Computed values

DFT-PBEsol gives MgCd7SeTe7 (space group Pmm2) a hole mass (harmonic mean over directions) of 0.175 m_e.

DFT-PBEsol predicts that HfMoW2Si4 (space group Pmmm) has a formation energy of -0.09 eV/atom.